Computed values

r2SCAN predicts that an extra Cs atom in amorphous La2O3 (charge +1, mean over cells) (remark: a learned potential made the glass) has a Bader charge of Cs at the start of migration of 0.77 e, a N↑ − N↓ in the initial state of migration of 0.0 μ_B, a closest-atom distance from Cs at the starting site for migration of 2.79 Å and an E_strain of the glass (initial state of migration) of -0.64 eV.